Simulation summary

orthorhombic AgInS2 (Aem2, #39) / SevenNet-l3i5 (machine-learned potential) / energy difference ΔE with respect to the I-42d ordered configuration 40.54 meV atom⁻¹